Hf2ZrS6 (C2/m, monoclinic); r2SCAN+rVV10; energy above hull 8 meV/atom; cohesive energy 6.00 eV/atom; density 5.12 g/cm³; formation energy with spin-orbit coupling -1.793 eV/atom